DFT results

When an added S atom (bonded to 1 O at 1.64 Å and 2 Al at 2.35 to 2.45 Å; 5.6 Å into the amorphous Al2O3 from the interface) at an O vacancy with added S (charge +2; 5.6 Å into the amorphous Al2O3 from the interface) in a stack of all-amorphous Al2O3-on-InGaZnO4 stack is calculated with HSE06 (remark: one small model of the interface; includes a wider rearrangement of the stack), the intrinsic-atomic-orbital (IAO) charge of S (ground state) is 0.23 e.